Calculated properties

[r2SCAN] Sb at the (10-12)[1-210] symmetric tilt grain boundary in hcp Ru, substituting for Ru 1.9 Å from the boundary plane, one solute atom per 0.69 nm² (remark: this method missed its lab check): segregation energy from a substitutional site in bulk Ru (negative if bound) = -0.15 eV